DFT results

harmonic transition-state theory on rev-vdW-DF2 run on CHNH(ads) → CH(ads) + NH(ads) on Ru(10-15) (remark: this method missed its lab check on barriers) finished: log10(k1/s⁻¹), forward step, T = 200 °C = 4.6, log10(k1/s⁻¹), forward step, T = 300 °C = 6.1, log10(k1/s⁻¹), forward step, T = 400 °C = 7.2, log10 of the reverse rate constant in s⁻¹ at 300 °C, per site at unit coverages = 0.6
harmonic transition-state theory on RPBE//rev-vdW-DF2 run on reaction Ir(acac)(CO)2* → Ir(CH3C(O)CC(CH3)O)(CO)2* + H* on Ir(111) precovered with 7.4 O per nm², 1.61 nm² cell, acac: acetylacetonate (remark: may be too fast, as any rise to the separated fragments isn't counted; the reactant is unbound in this method, so this means little) finished: log10(k1/s⁻¹), forward step, T = 200 °C = -5.5, log10(k1/s⁻¹), forward step, T = 300 °C = -2.4, log10(k1/s⁻¹), forward step, T = 400 °C = -0.1
harmonic transition-state theory on rev-vdW-DF2 run on elementary step O2* → 2 O* on IrAl(110) with mixed Al/Ir termination (remark: this method missed its lab check on barriers; it probably has a faster way to split; the saddle is mainly another motion than the bond's breaking) finished: log10(k1/s⁻¹), forward step, T = 200 °C = 11.9, log10(k1/s⁻¹), forward step, T = 300 °C = 12.1, log10(k1/s⁻¹), forward step, T = 400 °C = 12.1, log10 of the reverse rate constant in s⁻¹ at 300 °C, per site at unit coverages = -25.2, common logarithm of the reaction probability per molecule striking the surface from the gas at 300 °C = 0.0
harmonic transition-state theory on r2SCAN+rVV10//rev-vdW-DF2 run on CH3OH(ads) → CH3O(ads) + H(ads) on the Mo(321) surface (remark: the same calculation in rev-vdW-DF2 missed its lab check on barriers) finished: log10(k1/s⁻¹), forward step, T = 200 °C = 10.9, log10(k1/s⁻¹), forward step, T = 300 °C = 11.3, log10(k1/s⁻¹), forward step, T = 400 °C = 11.6, log10 of the reverse rate constant in s⁻¹ at 300 °C, per site at unit coverages = -5.9, common logarithm of the reaction probability per molecule striking the surface from the gas at 300 °C = 0.0
harmonic transition-state theory on RPBE//rev-vdW-DF2 run on reaction Ru(chd)(CO)2* → Ru(CO)2* + chd* on Al-terminated RuAl(100), chd: 1,3-cyclohexadiene (remark: no saddle was found on the path) finished: log10(k1/s⁻¹), forward step, T = 200 °C = 8.0, log10(k1/s⁻¹), forward step, T = 300 °C = 9.1, log10(k1/s⁻¹), forward step, T = 400 °C = 9.8, log10 of the reverse rate constant in s⁻¹ at 300 °C, per site at unit coverages = 3.8
harmonic transition-state theory on RPBE//rev-vdW-DF2 run on MoSi2(110) surface step SiH2F2(a) → SiHF2(a) + H(a) (tetragonal phase, Mo/Si-terminated) (remark: it probably has a faster way to split) finished: log10(k1/s⁻¹), forward step, T = 200 °C = 12.5, log10(k1/s⁻¹), forward step, T = 300 °C = 12.6, log10(k1/s⁻¹), forward step, T = 400 °C = 12.7, log10 of the reverse rate constant in s⁻¹ at 300 °C, per site at unit coverages = 12.1, common logarithm of the reaction probability per molecule striking the surface from the gas at 300 °C = 0.0
harmonic transition-state theory on RPBE//rev-vdW-DF2 run on reaction TiCpCl2* → TiCl2* + (Cp)* on Si-terminated C49-TiSi2(021) (axes a < c < b) (remark: the surface itself rearranges; a much lower path may exist; DFT didn't follow the whole path) finished: log10(k1/s⁻¹), forward step, T = 200 °C = -1.9, log10(k1/s⁻¹), forward step, T = 300 °C = 0.8, log10(k1/s⁻¹), forward step, T = 400 °C = 2.7
harmonic transition-state theory on RPBE//rev-vdW-DF2 run on Rh(111) surface reaction step Al(CH3)3(s) + RhCl3(s) → Al(CH3)3Cl(s) + RhCl2(s), with (s) denoting an adsorbed surface species (remark: close to its periodic image, so may depend on the cell's size; only an estimate, as no saddle converged; further bonds break past the saddle) finished: log10 of the forward rate constant in site⁻¹ s⁻¹ at 200 °C and unit coverages = 1.3, log10 of the forward rate constant in site⁻¹ s⁻¹ at 300 °C and unit coverages = 2.9, log10 of the forward rate constant in site⁻¹ s⁻¹ at 400 °C and unit coverages = 4.1
harmonic transition-state theory on RPBE//rev-vdW-DF2 run on the reaction TaH* + H* → Ta* + H2* on Si-terminated TaSi2(10-12) (remark: the surface itself rearranges) finished: log10 of the forward rate constant in site⁻¹ s⁻¹ at 200 °C and unit coverages = 2.8, log10 of the forward rate constant in site⁻¹ s⁻¹ at 300 °C and unit coverages = 4.5, log10 of the forward rate constant in site⁻¹ s⁻¹ at 400 °C and unit coverages = 5.8
harmonic transition-state theory on rev-vdW-DF2 run on CH4(ads) → CH3(ads) + H(ads) on the Cu(111) surface (remark: this method missed its lab check on barriers) finished: log10(k1/s⁻¹), forward step, T = 200 °C = -3.9, log10(k1/s⁻¹), forward step, T = 300 °C = -1.3, log10(k1/s⁻¹), forward step, T = 400 °C = 0.5, log10 of the reverse rate constant in s⁻¹ at 300 °C, per site at unit coverages = 7.0, common logarithm of the reaction probability per molecule striking the surface from the gas at 300 °C = -12.9
harmonic transition-state theory on rev-vdW-DF2 run on surface reaction AlH(CH3)2* + TiF4* → AlH(CH3)2F* + TiF3* on the Al-terminated γ-TiAl(110) surface (remark: this method missed its lab check on barriers) finished: log10 of the forward rate constant in site⁻¹ s⁻¹ at 200 °C and unit coverages = 5.2, log10 of the forward rate constant in site⁻¹ s⁻¹ at 300 °C and unit coverages = 6.7, log10 of the forward rate constant in site⁻¹ s⁻¹ at 400 °C and unit coverages = 7.7, log10 of the reverse rate constant in s⁻¹ at 300 °C, per site at unit coverages = 10.7
harmonic transition-state theory on r2SCAN+rVV10//rev-vdW-DF2 run on CHCCHCHC* decomposition to CHCCH* and CHC* over the N-terminated (10-11) facet of epsilon-TaN (remark: the same calculation in rev-vdW-DF2 missed its lab check on barriers; the barrier may be far too high, as the path may not begin at the reactant's lowest pose) finished: log10(k1/s⁻¹), forward step, T = 200 °C = -1.2, log10(k1/s⁻¹), forward step, T = 300 °C = 1.2, log10(k1/s⁻¹), forward step, T = 400 °C = 3.0, log10 of the reverse rate constant in s⁻¹ at 300 °C, per site at unit coverages = -2.1
harmonic transition-state theory on optB88-vdW//rev-vdW-DF2 run on IrF6(a) + SiCl3(a) → IrF5(a) + SiCl3F(a) step at the silicon-terminated (011) plane of IrSi (indexed with b < a < c) (remark: the same calculation in rev-vdW-DF2 missed its lab check on barriers; only an estimate, as no saddle converged; further bonds break past the saddle) finished: log10 of the forward rate constant in site⁻¹ s⁻¹ at 200 °C and unit coverages = 10.4, log10 of the forward rate constant in site⁻¹ s⁻¹ at 300 °C and unit coverages = 10.7, log10 of the forward rate constant in site⁻¹ s⁻¹ at 400 °C and unit coverages = 10.8, log10 of the reverse rate constant in s⁻¹ at 300 °C, per site at unit coverages = -0.4
harmonic transition-state theory on rev-vdW-DF2 run on reaction Ni(EtCp)* + H* → Ni* + EtCpH* on Si-terminated NiSi2(111), EtCpH: 1-ethylcyclopentadiene (remark: this method missed its lab check on barriers; the path may rise further; only an estimate, as no saddle converged) finished: log10 of the forward rate constant in site⁻¹ s⁻¹ at 200 °C and unit coverages = -0.6, log10 of the forward rate constant in site⁻¹ s⁻¹ at 300 °C and unit coverages = 1.8, log10 of the forward rate constant in site⁻¹ s⁻¹ at 400 °C and unit coverages = 3.6, log10 of the reverse rate constant in s⁻¹ at 300 °C, per site at unit coverages = 4.3
harmonic transition-state theory on r2SCAN+rVV10//rev-vdW-DF2 run on the reaction C2H5* → CH3* + CH2* on Ni/Si-terminated NiSi(111) (remark: the same calculation in rev-vdW-DF2 missed its lab check on barriers) finished: log10(k1/s⁻¹), forward step, T = 200 °C = -11.8, log10(k1/s⁻¹), forward step, T = 300 °C = -7.5, log10(k1/s⁻¹), forward step, T = 400 °C = -4.5, log10 of the reverse rate constant in s⁻¹ at 300 °C, per site at unit coverages = -12.4
harmonic transition-state theory on RPBE//rev-vdW-DF2 run on elementary step Al(N(CH3)2)Cl* → N(CH3)2* + AlCl* over NiAl(110) (Al/Ni-terminated) finished: log10(k1/s⁻¹), forward step, T = 200 °C = 3.1, log10(k1/s⁻¹), forward step, T = 300 °C = 4.9, log10(k1/s⁻¹), forward step, T = 400 °C = 6.2, log10 of the reverse rate constant in s⁻¹ at 300 °C, per site at unit coverages = 12.1
harmonic transition-state theory on r2SCAN+rVV10//rev-vdW-DF2 run on reaction CH3CH2CH2* → CH3CHCH2* + H* on Ru/Si-terminated CsCl-type RuSi(110) (remark: the same calculation in rev-vdW-DF2 missed its lab check on barriers) finished: log10(k1/s⁻¹), forward step, T = 200 °C = 6.1, log10(k1/s⁻¹), forward step, T = 300 °C = 7.3, log10(k1/s⁻¹), forward step, T = 400 °C = 8.2, log10 of the reverse rate constant in s⁻¹ at 300 °C, per site at unit coverages = 5.7
harmonic transition-state theory on r2SCAN+rVV10//rev-vdW-DF2 run on ligand dissociation step Pt(acac)2* → Pt(acac)* + acac* over Pt(111), acac: acetylacetonate (remark: the same calculation in rev-vdW-DF2 missed its lab check on barriers; DFT didn't follow the whole path; the saddle is mainly another motion than the bond's breaking) finished: log10(k1/s⁻¹), forward step, T = 200 °C = 3.9, log10(k1/s⁻¹), forward step, T = 300 °C = 5.8, log10(k1/s⁻¹), forward step, T = 400 °C = 7.2, log10 of the reverse rate constant in s⁻¹ at 300 °C, per site at unit coverages = 8.6, common logarithm of the reaction probability per molecule striking the surface from the gas at 300 °C = 0.0
harmonic transition-state theory on rev-vdW-DF2 run on HCN_ads → CN_ads + H_ads on silicon-terminated NbSi2(10-12) (remark: this method missed its lab check on barriers; the surface itself rearranges; the barrier may be far too high, as the path may not begin at the reactant's lowest pose) finished: log10(k1/s⁻¹), forward step, T = 200 °C = 2.8, log10(k1/s⁻¹), forward step, T = 300 °C = 4.8, log10(k1/s⁻¹), forward step, T = 400 °C = 6.2, log10 of the reverse rate constant in s⁻¹ at 300 °C, per site at unit coverages = 6.4, common logarithm of the reaction probability per molecule striking the surface from the gas at 300 °C = 0.0
harmonic transition-state theory on optB88-vdW//rev-vdW-DF2 run on *CH3O → *CH3 + *O on the Al/Sc-terminated Al3Sc(111) facet (remark: the same calculation in rev-vdW-DF2 missed its lab check on barriers) finished: log10(k1/s⁻¹), forward step, T = 200 °C = 4.9, log10(k1/s⁻¹), forward step, T = 300 °C = 6.5, log10(k1/s⁻¹), forward step, T = 400 °C = 7.7, log10 of the reverse rate constant in s⁻¹ at 300 °C, per site at unit coverages = -6.2
harmonic transition-state theory on rev-vdW-DF2 run on *HCHO → *CH2 + *O on the Al/Rh-terminated RhAl(110) facet (remark: this method missed its lab check on barriers) finished: log10(k1/s⁻¹), forward step, T = 200 °C = 8.1, log10(k1/s⁻¹), forward step, T = 300 °C = 9.0, log10(k1/s⁻¹), forward step, T = 400 °C = 9.6, log10 of the reverse rate constant in s⁻¹ at 300 °C, per site at unit coverages = 4.7, common logarithm of the reaction probability per molecule striking the surface from the gas at 300 °C = 0.0
harmonic transition-state theory on rev-vdW-DF2 run on conversion of Ta(CH3C(CH2)(CH3)N) to Ta plus CH3C(CH2)(CH3)N (all adsorbed) on an Al3Ta(110) slab terminated by Al atoms (remark: this method missed its lab check on barriers; the surface itself rearranges) finished: log10(k1/s⁻¹), forward step, T = 200 °C = -9.0, log10(k1/s⁻¹), forward step, T = 300 °C = -5.2, log10(k1/s⁻¹), forward step, T = 400 °C = -2.5, log10 of the reverse rate constant in s⁻¹ at 300 °C, per site at unit coverages = 3.9
harmonic transition-state theory on RPBE//rev-vdW-DF2 run on the reaction AlH(CH3)Cl* → AlHCl* + CH3* on Al-terminated Al3Ti(110) (remark: the saddle is mainly another motion than the bond's breaking) finished: log10(k1/s⁻¹), forward step, T = 200 °C = 6.7, log10(k1/s⁻¹), forward step, T = 300 °C = 7.8, log10(k1/s⁻¹), forward step, T = 400 °C = 8.6, log10 of the reverse rate constant in s⁻¹ at 300 °C, per site at unit coverages = 10.0, common logarithm of the reaction probability per molecule striking the surface from the gas at 300 °C = -0.4
harmonic transition-state theory on optB88-vdW//rev-vdW-DF2 run on surface step CHCHC(CHC)CHC* + O* → CCHC(CHC)CHC* + OH* on the (0001) face of cobalt (remark: the same calculation in rev-vdW-DF2 missed its lab check on barriers) finished: log10 of the forward rate constant in site⁻¹ s⁻¹ at 200 °C and unit coverages = 0.3, log10 of the forward rate constant in site⁻¹ s⁻¹ at 300 °C and unit coverages = 2.6, log10 of the forward rate constant in site⁻¹ s⁻¹ at 400 °C and unit coverages = 4.2, log10 of the reverse rate constant in s⁻¹ at 300 °C, per site at unit coverages = 5.3
harmonic transition-state theory on optB88-vdW//rev-vdW-DF2 run on SiF2CH3* fragmentation step giving CH3* + SiF2* on a CoSi(100) slab with an Co/Si mixed termination (remark: the same calculation in rev-vdW-DF2 missed its lab check on barriers) finished: log10(k1/s⁻¹), forward step, T = 200 °C = 3.7, log10(k1/s⁻¹), forward step, T = 300 °C = 5.2, log10(k1/s⁻¹), forward step, T = 400 °C = 6.3, log10 of the reverse rate constant in s⁻¹ at 300 °C, per site at unit coverages = 8.5
harmonic transition-state theory on optB88-vdW//rev-vdW-DF2 run on elementary step SiHF* + * → SiH* + F* on tetragonal WSi2(112) with Si termination (remark: the same calculation in rev-vdW-DF2 missed its lab check on barriers; the surface itself rearranges) finished: log10(k1/s⁻¹), forward step, T = 200 °C = 5.2, log10(k1/s⁻¹), forward step, T = 300 °C = 6.5, log10(k1/s⁻¹), forward step, T = 400 °C = 7.4, log10 of the reverse rate constant in s⁻¹ at 300 °C, per site at unit coverages = 3.8
harmonic transition-state theory on rev-vdW-DF2 run on *AlH2(CH2CHCH2) → *AlH(CH2CHCH2) + *H on the Al/Co-terminated CoAl(110) facet (remark: this method missed its lab check on barriers) finished: log10(k1/s⁻¹), forward step, T = 200 °C = 13.0, log10(k1/s⁻¹), forward step, T = 300 °C = 13.1, log10(k1/s⁻¹), forward step, T = 400 °C = 13.1, log10 of the reverse rate constant in s⁻¹ at 300 °C, per site at unit coverages = 12.5, common logarithm of the reaction probability per molecule striking the surface from the gas at 300 °C = 0.0